First-principles data

CaBi₂O₆ [P3̄1m, trigonal] was studied in PBEsol (remark: without LO-TO splitting), where its highest phonon wavenumber at q = 0 (without LO–TO splitting) equals 560 cm^-1.

Ti₂CuAl₄ [R3m, rhombohedral] was studied in EAM (force field) (remark: without LO-TO splitting), where its highest phonon wavenumber at q = 0 (without LO–TO splitting) equals 284 cm^-1.

Within PET-OMAD-S (machine-learned potential), BaZnIn4 [Cmcm] (remark: without LO-TO splitting) is found to have a highest phonon wavenumber at q = 0 (without LO–TO splitting) of 166 cm^-1.

CoAsO₄ [C2/m, monoclinic] was studied in rVV10 (remark: without LO-TO splitting), where its highest phonon wavenumber at q = 0 (without LO–TO splitting) equals 628 cm^-1.

HfZrBi [I4mm, tetragonal] was studied in MACE-MPA-0 (machine-learned potential) (remark: without LO-TO splitting), where its highest phonon wavenumber at q = 0 (without LO–TO splitting) equals 141 cm^-1.

Within PET-OMat-S (machine-learned potential), Y₂Ge₃ [Immm, orthorhombic] (remark: without LO-TO splitting) is found to have a highest phonon wavenumber at q = 0 (without LO–TO splitting) of 232 cm^-1.

MgCu₂SiSe₄ [I4̄2m, tetragonal] was studied in PET-OMat-S (machine-learned potential) (remark: without LO-TO splitting), where its highest phonon wavenumber at q = 0 (without LO–TO splitting) equals 396 cm^-1.

Within PET-MAD-S 1.6 (machine-learned potential), Zr₃Pd₂Al [P4/mmm, tetragonal] (remark: doubtful: it relaxed to a cell whose proportions differ from the given one's by over 8%; without LO-TO splitting) is found to have a highest phonon wavenumber at q = 0 (without LO–TO splitting) of 311 cm^-1.

Within MACE-MPA-0+D3(BJ) (machine-learned potential), BaPbHgO₂Br₂ [Cm, monoclinic] (remark: without LO-TO splitting) is found to have a highest phonon wavenumber at q = 0 (without LO–TO splitting) of 521 cm^-1.

Within PBEsol, AlVO₄ [Cmcm, orthorhombic] (remark: without LO-TO splitting) is found to have a highest phonon wavenumber at q = 0 (without LO–TO splitting) of 979 cm^-1.

Within PBEsol, RbSnCl₃ [P2₁/m, monoclinic] (remark: without LO-TO splitting) is found to have a highest phonon wavenumber at q = 0 (without LO–TO splitting) of 272 cm^-1.

MgCo₅Ga₄ [P4/mmm, tetragonal] was studied in PBEsol (remark: without LO-TO splitting), where its highest phonon wavenumber at q = 0 (without LO–TO splitting) equals 336 cm^-1.